First-principles data

A Ga atom (bonded to 5 O at 1.84 to 2.14 Å) in a-Ga-Zn-O (cation ratio Ga:Zn = 5:1) (defect-free, quenched sample 1) was studied in r²SCAN with semicore states (remark: such values missed their lab check; a learned potential made the glass; the sign means little, as η is near 1), where its quadrupole coupling C_Q of ⁷¹Ga equals -16.2 MHz.
Within r2SCAN, a Ga atom (bonded to 4 O; to 5 O without the defect; 2.65 Å from the defect) at interstitial H (charge +1; as a hydroxyl; nearest metals Ga at 2.4 Å, Ga at 2.6 Å, Ga at 2.6 Å, Ga at 3.1 Å and Ga at 3.4 Å) in amorphous Ga2O3 (remark: such values missed their lab check; a learned potential made the glass; includes a lasting rearrangement of the glass) is found to have a quadrupole coupling C_Q of ⁷¹Ga of -18.1 MHz and a field-gradient asymmetry η of 0.82.
Within r2SCAN, a Ga atom (bonded to 4 O; 2.54 Å from the defect) at interstitial H (charge -1; as a hydroxyl; nearest metals Zn at 2.4 Å, Ga at 2.5 Å, In at 2.6 Å, In at 2.7 Å and Zn at 3.0 Å) in amorphous InGaZnO4 (cooled at 3 K/ps) (remark: such values missed their lab check; a learned potential made the glass; it may ionize in a larger cell; metals trap two of the electrons, and in HSE06 such forms are almost never as stable as charge +1; includes a lasting rearrangement of the glass) is found to have a quadrupole coupling C_Q of ⁷¹Ga of 19.9 MHz and a field-gradient asymmetry η of 0.64.
A Ga atom (bonded to 4 O; 3.45 Å from the defect) at interstitial H (charge -1; as a hydroxyl; nearest metals In at 2.6 Å, In at 2.6 Å, In at 2.8 Å, Zn at 3.1 Å and In at 3.2 Å) in amorphous multicomponent oxide with In, Ga and Zn cations in a mole ratio of 2:2:1 was studied in r2SCAN (remark: such values missed their lab check; a learned potential made the glass; metals trap two of the electrons, and in HSE06 such forms are almost never as stable as charge +1; includes a lasting rearrangement of the glass), where its quadrupole coupling C_Q of ⁷¹Ga equals -13.4 MHz and its field-gradient asymmetry η equals 0.66.
A Ga atom (bonded to 4 O; 3.90 Å from the defect) at interstitial H (charge -1; as a hydroxyl; nearest metals Ga at 2.5 Å, Ga at 2.5 Å, Zn at 2.9 Å, Ga at 3.0 Å and Ga at 3.2 Å) in a-Ga-Zn-O (cation ratio Ga:Zn = 2:1) was studied in r2SCAN (remark: such values missed their lab check; a learned potential made the glass; metals trap two of the electrons, and in HSE06 such forms are almost never as stable as charge +1; includes a lasting rearrangement of the glass), where its quadrupole coupling C_Q of ⁷¹Ga equals 23.9 MHz and its field-gradient asymmetry η equals 0.71.
A Ga atom (bonded to 4 O; 2.90 Å from the defect) at an O vacancy holding one H (charge +1; as H on metal; the missing O was bonded to 1 In, 1 Ga and 2 Zn; nearest metals Zn at 2.0 Å, Zn at 2.0 Å, In at 2.5 Å, Ga at 2.9 Å and Ga at 3.2 Å) in amorphous multicomponent oxide with In, Ga and Zn cations in a mole ratio of 3:1:2 was studied in LAK on r²SCAN geometries (remark: such values missed their lab check; a learned potential made the glass), where its quadrupole coupling C_Q of ⁷¹Ga equals 20.2 MHz.
Within r2SCAN, a Ga atom (neighbours O at 1.80, 1.82, 1.86 and 2.00 Å; nearest metal Ga at 3.02 Å; 2.46 Å from the defect) at interstitial H (charge +1; as a hydroxyl; nearest metals Ga at 2.5 Å, Ga at 2.6 Å, In at 2.9 Å, In at 3.3 Å and Zn at 3.5 Å) in amorphous multicomponent oxide with In, Ga and Zn cations in a mole ratio of 1:3:2 (remark: such values missed their lab check; a learned potential made the glass) is found to have a quadrupole coupling C_Q of ⁷¹Ga of 35.4 MHz and a field-gradient asymmetry η of 0.67.
Within r2SCAN, a Ga atom (bonded to 4 O; 3.83 Å from the defect) at an O vacancy holding one H (charge -1; as H on metal; the missing O was bonded to 4 In; nearest metals In at 1.9 Å, In at 2.4 Å, In at 2.7 Å, In at 2.9 Å and In at 3.5 Å) in amorphous multicomponent oxide with In, Ga and Zn cations in a mole ratio of 2:1:1 (remark: such values missed their lab check; a learned potential made the glass; it may ionize in a larger cell; metals trap two of the electrons, and in HSE06 such forms are almost never as stable as charge +1) is found to have a quadrupole coupling C_Q of ⁷¹Ga of 20.3 MHz and a field-gradient asymmetry η of 0.51.
A Ga atom (bonded to 5 O; 3.25 Å from the defect) at interstitial H (charge -1; as H on metal; nearest metals Zn at 1.7 Å, Zn at 1.8 Å, Ga at 2.5 Å, Zn at 3.1 Å and Ga at 3.3 Å) in a-Ga-Zn-O (cation ratio Ga:Zn = 1:1) was studied in HSE06 on r²SCAN geometries (remark: such values missed their lab check; a learned potential made the glass; usually not the lowest form at this charge), where its quadrupole coupling C_Q of ⁷¹Ga equals -13.5 MHz.
A Ga atom (bonded to 5 O; 3.65 Å from the defect) at an O vacancy holding two H (charge +2; as one H on metal and a hydroxyl; the missing O was bonded to 1 In, 1 Ga and 2 Zn; nearest metals Zn at 1.8 Å, Zn at 2.0 Å, Ga at 2.2 Å, In at 2.9 Å and Zn at 3.3 Å) in amorphous In-Ga-Zn oxide (In:Ga:Zn = 2:1:2) was studied in LAK on r²SCAN geometries (remark: such values missed their lab check; a learned potential made the glass), where its quadrupole coupling C_Q of ⁷¹Ga equals -15.5 MHz.
A Ga atom (bonded to 4 O; 3.43 Å from the defect) at interstitial H (charge -1; as H on metal; nearest metals Zn at 1.7 Å, Ga at 1.7 Å, Zn at 2.9 Å, Zn at 3.0 Å and In at 3.3 Å) in amorphous In-Ga-Zn oxide (In:Ga:Zn = 1:1:2) was studied in HSE06 on r²SCAN geometries (remark: such values missed their lab check; a learned potential made the glass; usually not the lowest form at this charge; includes a lasting rearrangement of the glass), where its quadrupole coupling C_Q of ⁷¹Ga equals 14.0 MHz.
A Ga atom (bonded to 4 O; 3.86 Å from the defect) at an O vacancy (charge +2; the missing O was bonded to 4 In; nearest metals In at 2.3 Å, In at 2.3 Å, In at 2.5 Å, In at 3.0 Å and In at 3.2 Å) in a-In-Ga-O (cation ratio In:Ga = 3:1) was studied in HSE06 on r²SCAN geometries (remark: such values missed their lab check; a learned potential made the glass; includes a lasting rearrangement of the glass), where its quadrupole coupling C_Q of ⁷¹Ga equals 19.5 MHz.
A Ga atom (bonded to 5 O; 3.78 Å from the defect) at an O vacancy (charge 0; the missing O was bonded to 2 In and 1 Ga; nearest metals Ga at 1.6 Å, In at 1.8 Å, In at 1.9 Å, In at 3.1 Å and Ga at 3.3 Å) in amorphous multicomponent oxide with In, Ga and Zn cations in a mole ratio of 4:2:3 was studied in HSE06 on r²SCAN geometries (remark: such values missed their lab check; a learned potential made the glass), where its quadrupole coupling C_Q of ⁷¹Ga equals -22.0 MHz.
A Ga atom (bonded to 4 O; 3.90 Å from the defect) at interstitial H (charge -1; as H on metal; nearest metals Ga at 1.5 Å, Zn at 1.7 Å, Ga at 2.9 Å, Ga at 3.3 Å and Ga at 3.4 Å) in amorphous In-Ga-Zn oxide (In:Ga:Zn = 1:4:1) was studied in HSE06 on r²SCAN geometries (remark: such values missed their lab check; a learned potential made the glass; usually not the lowest form at this charge; the sign means little, as η is near 1), where its quadrupole coupling C_Q of ⁷¹Ga equals 22.1 MHz.
Within HSE06 on r²SCAN geometries, a Ga atom (bonded to 4 O; 3.72 Å from the defect) at an O vacancy holding two H (charge 0; as two H on metals; the missing O was bonded to 1 In, 1 Ga and 1 Zn; nearest metals Ga at 2.2 Å, Zn at 2.2 Å, In at 2.3 Å, Zn at 3.3 Å and Zn at 3.5 Å) in amorphous In-Ga-Zn oxide (In:Ga:Zn = 1:3:6) (remark: such values missed their lab check; a learned potential made the glass) is found to have a quadrupole coupling C_Q of ⁷¹Ga of -18.1 MHz.
A Ga atom (bonded to 4 O; 3.18 Å from the defect) at interstitial H (charge -1; as a hydroxyl; nearest metals In at 2.6 Å, In at 2.7 Å, In at 2.9 Å, In at 2.9 Å and Ga at 3.2 Å) in amorphous multicomponent oxide with In, Ga and Zn cations in a mole ratio of 3:2:1 was studied in LAK on r²SCAN geometries (remark: such values missed their lab check; a learned potential made the glass; it may ionize in a larger cell; metals trap two of the electrons, and in HSE06 such forms are almost never as stable as charge +1), where its quadrupole coupling C_Q of ⁷¹Ga equals 20.6 MHz.
A Ga atom (bonded to 4 O at 1.80 to 1.89 Å) (the higher in coupling of 2 such) in a-In-Ga-O (cation ratio In:Ga = 1:1) (defect-free, quenched sample 4) was studied in HSE06 on r²SCAN geometries (remark: such values missed their lab check; a learned potential made the glass), where its quadrupole coupling C_Q of ⁷¹Ga equals -14.6 MHz.
A Ga atom (bonded to 4 O at 1.82 to 1.89 Å) (the higher in coupling of 2 such) in amorphous multicomponent oxide with In, Ga and Zn cations in a mole ratio of 1:2:1 (defect-free, quenched sample 2) was studied in HSE06 on r²SCAN geometries (remark: such values missed their lab check; a learned potential made the glass), where its quadrupole coupling C_Q of ⁷¹Ga equals 20.8 MHz.
Within HSE06 on r²SCAN geometries, a Ga atom (bonded to 4 O; 3.81 Å from the defect) at interstitial H (charge -1; as H on metal; nearest metals Ga at 1.7 Å, Ga at 1.8 Å, Ga at 2.3 Å, Ga at 2.8 Å and In at 3.3 Å) in a-In-Ga-O (cation ratio In:Ga = 1:5) (remark: such values missed their lab check; a learned potential made the glass; usually not the lowest form at this charge) is found to have a quadrupole coupling C_Q of ⁷¹Ga of -19.3 MHz.